1. regular Si-Si bond with added 2 H near the interface of nitrided SiO2 on Si(001), 1.2 Å on the silicon side of interface no. 1: r²SCAN (remark: one site in one model; one charge is only metastable; the same calculation in HSE06 missed its lab check) energy of the +2/0 charge transition level above the valence-band maximum of silicon -0.52 eV, energy of the +1/0 charge transition level above the valence-band maximum of silicon -1.37 eV